Calculated properties

Calculations on an O atom (bonded to 1 In, 2 Ga and 1 Zn; 3.84 Å from the defect) at interstitial H (charge +1; as a hydroxyl; nearest metals In at 2.7 Å, In at 2.7 Å, Ga at 2.9 Å, In at 3.6 Å and Ga at 4.0 Å) in amorphous InGaZnO4 of low density (5.53 g/cm³) with LAK on r²SCAN geometries (remark: such values missed their lab check; a learned potential made the glass) yield a ¹⁷O quadrupolar coupling constant C_Q of -2.75 MHz.